NiSi2 [Fm-3m], (111) surface, 12.4 Å film by LDA => work function φ 4.73 eV; vs measured: NiSi2 (Fm-3m): work function 5.03 eV
trigonal BiCs₃As₂F₁₈ [P3̄, trigonal] by HSE06@PBE => calculated energy band gap 5.46 eV
monoclinic Mg₂SiGeN₄ [Pc, monoclinic] by GGA-PBEsol => harmonic average of the effective mass of holes over crystal directions 1.633 m_0
cubic Pt₃V [Pm3̄m, cubic], titanium substituting for vanadium (Ti_V), 12.5% Ti by GGA-PBEsol => unit-cell edge length a 3.870 Å, average nearest-neighbor distance at the 12-coordinate dopant site 2.741 Å, relative change in mean atomic volume 0.369 %
monoclinic NiTi₂HfSi₄ [Pm, monoclinic] by GGA-PBEsol => density of electronic states g(E) within roughly 0.4 eV on either side of the Fermi level 0.557 states/eV per atom, enthalpy of mixing ΔH_mix from the Pm end members Ti₃NiSi₄ and Hf₃NiSi₄ 35.93 meV atom⁻¹
Ti3Al5 [Pmmm], neutral Al vacancy (site 2 of 4), 32-atom cell, Al-rich by GGA-PBEsol => formation energy 1.98 eV
Ga3AlP3As [R3m], (11-20) surface, 7.8 Å film by SCAN => valence band maximum below the vacuum level 5.58 eV
CoFe₃, (010) slab, about 8 Å thick ({110} on the underlying cubic axes), with Cu for the outermost Co by GGA-PBE => density of electronic states g(E) within roughly 0.2 eV on either side of the Fermi level 0.867 states/eV per atom, electron spin polarization in an energy window around EF -44.64 %, largest single-site spin moment (m_max) 2.726 Bohr magnetons